Relaxed structures from a DFT study of the etch step CHF3(g) → CHF2 (on 1 O) + F (on 1 Ge) (CHF3 breaking its C-F bond) on bare rutile GeO2(110)

They can include metastable forms, forms that only their symmetry keeps from distorting, and reference structures, such as a clean host or a free molecule. Many lattices were held, and may come from another functional. Learned potentials proposed many of the starting structures, and made any amorphous part.

A slab (1 C, 3 F, 48 Ge, 1 H and 96 O atoms), relaxed in r2SCAN+rVV10 with the first 72 atoms held:
149
Lattice="10.6193 0 0 3.3333 10.0826 0 0 0 27.5" pbc="T T F"
O 6.471 0.84 6
O 8.796 2.521 6
O 11.121 4.201 6
O 2.828 5.881 6
O 5.153 7.562 6
O 7.478 9.242 6
Ge 5.308 0 7.066
Ge 7.633 1.681 7.066
Ge 9.959 3.361 7.066
Ge 12.284 5.041 7.066
Ge 3.99 6.722 7.066
Ge 6.316 8.402 7.066
O 8.778 0.096 7.162
O 4.163 1.584 7.163
O 11.103 1.776 7.162
O 6.489 3.264 7.163
O 2.809 3.457 7.162
O 8.814 4.944 7.163
O 5.135 5.137 7.162
O 11.139 6.625 7.163
O 7.46 6.818 7.162
O 2.846 8.305 7.163
O 9.786 8.498 7.162
O 5.171 9.986 7.163
Ge 10.618 0 7.459
Ge 2.324 1.68 7.459
Ge 4.649 3.361 7.459
Ge 6.975 5.041 7.459
Ge 9.3 6.722 7.459
Ge 11.626 8.402 7.459
O 6.47 0.84 8.44
O 8.796 2.52 8.44
O 11.121 4.2 8.44
O 2.827 5.881 8.44
O 5.153 7.561 8.44
O 7.478 9.242 8.44
O 10.617 0 9.256
O 2.323 1.68 9.256
O 4.649 3.361 9.256
O 6.974 5.041 9.256
O 9.299 6.722 9.256
O 11.625 8.402 9.256
Ge 6.47 0.84 10.282
Ge 8.795 2.52 10.282
Ge 11.121 4.2 10.282
Ge 2.827 5.881 10.282
Ge 5.152 7.561 10.282
Ge 7.478 9.242 10.282
O 8.347 0.692 10.391
O 4.593 0.988 10.39
O 10.672 2.372 10.391
O 6.918 2.668 10.39
O 2.378 4.053 10.391
O 9.244 4.349 10.39
O 4.704 5.733 10.391
O 11.569 6.029 10.39
O 7.029 7.413 10.391
O 3.275 7.71 10.39
O 9.355 9.094 10.391
O 5.601 9.39 10.39
Ge 1.161 0.84 10.512
Ge 3.486 2.52 10.512
Ge 5.811 4.201 10.512
Ge 8.137 5.881 10.512
Ge 10.462 7.562 10.512
Ge 12.788 9.242 10.512
O 10.617 -0.001 11.677
O 2.323 1.68 11.677
O 4.649 3.36 11.677
O 6.974 5.041 11.677
O 9.3 6.721 11.677
O 11.625 8.402 11.677
O 2.826 5.881 12.245
O 7.487 9.236 12.244
O 6.493 0.849 12.255
O 8.8 2.51 12.274
O 11.101 4.192 12.257
O 5.147 7.564 12.251
Ge 5.317 0.01 13.396
Ge 12.278 5.028 13.396
Ge 3.991 6.714 13.417
Ge 6.318 8.403 13.415
O 4.2 1.533 13.528
Ge 7.653 1.701 13.483
O 11.078 1.823 13.544
O 6.518 3.221 13.549
Ge 9.935 3.342 13.485
O 2.773 3.506 13.535
O 8.843 4.898 13.538
O 5.095 5.191 13.539
O 11.18 6.581 13.539
O 7.419 6.871 13.53
O 2.877 8.248 13.544
O 9.759 8.547 13.548
O 5.215 9.932 13.521
Ge 0.005 0.004 13.608
O 8.743 0.127 13.568
Ge 2.329 1.678 13.647
Ge 4.648 3.36 13.646
Ge 9.295 6.716 13.611
Ge 11.626 8.396 13.623
Ge 6.974 5.038 13.655
O 6.449 0.83 14.658
O 11.138 4.226 14.665
O 2.825 5.881 14.668
O 5.149 7.565 14.677
O 7.476 9.244 14.665
O 8.798 2.517 14.754
O 3.378 10.07 15.446
O 2.361 1.663 15.496
O 4.629 3.369 15.494
O 6.956 5.058 15.5
O 9.284 6.713 15.452
O 11.641 8.361 15.541
Ge 6.47 0.833 16.45
Ge 11.123 4.204 16.459
Ge 2.834 5.883 16.462
Ge 5.155 7.564 16.475
Ge 7.477 9.23 16.463
O 8.291 0.665 16.676
O 10.699 2.432 16.676
O 6.915 2.586 16.698
O 9.315 4.34 16.712
Ge 10.392 7.511 16.738
O 9.337 9.111 16.699
Ge 12.848 9.305 16.701
O 4.642 0.904 16.798
Ge 8.804 2.513 16.778
O 2.337 4.125 16.78
O 4.66 5.802 16.795
O 11.611 6.015 16.776
O 6.996 7.458 16.777
O 3.291 7.68 16.767
O 5.635 9.338 16.783
Ge 1.183 0.886 16.869
Ge 3.498 2.522 16.871
Ge 5.824 4.165 16.867
Ge 8.132 5.84 16.876
O 10.597 0.013 17.888
O 4.641 3.369 17.945
O 6.978 5.009 17.945
O 9.3 6.743 17.914
O 2.348 1.684 17.955
O 11.649 8.415 17.962
F 8.815 2.456 18.516
C 11.427 8.931 19.234
F 10.274 9.656 19.239
H 12.261 9.575 19.527
F 11.264 7.914 20.085

A slab (1 C, 3 F, 48 Ge, 1 H and 96 O atoms), relaxed in r2SCAN+rVV10 with the first 72 atoms held:
149
Lattice="10.6193 0 0 3.3333 10.0826 0 0 0 27.5" pbc="T T F"
O 6.471 0.84 6
O 8.796 2.521 6
O 11.121 4.201 6
O 2.828 5.881 6
O 5.153 7.562 6
O 7.478 9.242 6
Ge 5.308 0 7.066
Ge 7.633 1.681 7.066
Ge 9.959 3.361 7.066
Ge 12.284 5.041 7.066
Ge 3.99 6.722 7.066
Ge 6.316 8.402 7.066
O 8.778 0.096 7.162
O 4.163 1.584 7.163
O 11.103 1.776 7.162
O 6.489 3.264 7.163
O 2.809 3.457 7.162
O 8.814 4.944 7.163
O 5.135 5.137 7.162
O 11.139 6.625 7.163
O 7.46 6.818 7.162
O 2.846 8.305 7.163
O 9.786 8.498 7.162
O 5.171 9.986 7.163
Ge 10.618 0 7.459
Ge 2.324 1.68 7.459
Ge 4.649 3.361 7.459
Ge 6.975 5.041 7.459
Ge 9.3 6.722 7.459
Ge 11.626 8.402 7.459
O 6.47 0.84 8.44
O 8.796 2.52 8.44
O 11.121 4.2 8.44
O 2.827 5.881 8.44
O 5.153 7.561 8.44
O 7.478 9.242 8.44
O 10.617 0 9.256
O 2.323 1.68 9.256
O 4.649 3.361 9.256
O 6.974 5.041 9.256
O 9.299 6.722 9.256
O 11.625 8.402 9.256
Ge 6.47 0.84 10.282
Ge 8.795 2.52 10.282
Ge 11.121 4.2 10.282
Ge 2.827 5.881 10.282
Ge 5.152 7.561 10.282
Ge 7.478 9.242 10.282
O 8.347 0.692 10.391
O 4.593 0.988 10.39
O 10.672 2.372 10.391
O 6.918 2.668 10.39
O 2.378 4.053 10.391
O 9.244 4.349 10.39
O 4.704 5.733 10.391
O 11.569 6.029 10.39
O 7.029 7.413 10.391
O 3.275 7.71 10.39
O 9.355 9.094 10.391
O 5.601 9.39 10.39
Ge 1.161 0.84 10.512
Ge 3.486 2.52 10.512
Ge 5.811 4.201 10.512
Ge 8.137 5.881 10.512
Ge 10.462 7.562 10.512
Ge 12.788 9.242 10.512
O 10.617 -0.001 11.677
O 2.323 1.68 11.677
O 4.649 3.36 11.677
O 6.974 5.041 11.677
O 9.3 6.721 11.677
O 11.625 8.402 11.677
O 11.118 4.198 12.25
O 2.827 5.881 12.248
O 5.153 7.562 12.249
O 7.479 9.242 12.249
O 6.474 0.842 12.251
O 8.795 2.519 12.253
Ge 5.31 0.001 13.414
Ge 7.635 1.682 13.428
Ge 9.955 3.358 13.423
Ge 12.283 5.039 13.411
Ge 3.991 6.72 13.415
Ge 6.317 8.402 13.415
O 8.742 0.145 13.541
O 4.199 1.532 13.536
O 11.067 1.826 13.539
O 6.525 3.214 13.541
O 2.771 3.508 13.536
O 8.851 4.894 13.538
O 5.097 5.19 13.536
O 11.177 6.572 13.534
O 7.423 6.87 13.536
O 2.884 8.252 13.534
O 9.749 8.548 13.537
O 5.209 9.933 13.535
Ge 2.324 1.679 13.646
Ge 4.648 3.36 13.647
Ge 6.975 5.041 13.647
Ge 9.3 6.721 13.647
Ge 11.625 8.4 13.64
Ge 3.333 10.081 13.64
O 6.464 0.834 14.672
O 8.799 2.523 14.685
O 11.124 4.205 14.671
O 2.828 5.881 14.673
O 5.154 7.561 14.675
O 7.477 9.242 14.675
O 2.327 1.675 15.493
O 4.641 3.365 15.491
O 6.971 5.051 15.491
O 9.302 6.723 15.494
O 11.629 8.39 15.486
O 3.341 10.071 15.487
Ge 6.468 0.841 16.474
Ge 8.795 2.521 16.504
Ge 11.122 4.202 16.466
Ge 2.83 5.879 16.469
Ge 5.156 7.559 16.471
Ge 7.477 9.242 16.472
O 8.31 0.733 16.724
O 10.644 2.424 16.749
O 6.948 2.618 16.724
O 4.628 0.934 16.774
O 2.341 4.104 16.772
O 9.288 4.302 16.764
O 4.667 5.785 16.776
O 11.61 5.981 16.775
O 6.994 7.466 16.776
O 3.314 7.658 16.769
O 9.318 9.144 16.77
Ge 12.789 9.236 16.824
O 5.634 9.337 16.779
Ge 1.16 0.845 16.863
Ge 3.487 2.519 16.87
Ge 5.815 4.194 16.862
Ge 8.14 5.877 16.867
Ge 10.461 7.563 16.87
O 10.594 0.009 17.929
O 2.319 1.68 17.942
O 4.652 3.358 17.939
O 6.979 5.032 17.937
O 9.302 6.719 17.942
O 11.629 8.42 17.933
F 8.726 2.424 18.929
F 6.968 1.151 19.233
H 8.864 0.463 19.418
C 8.243 1.333 19.633
F 8.24 1.673 20.905
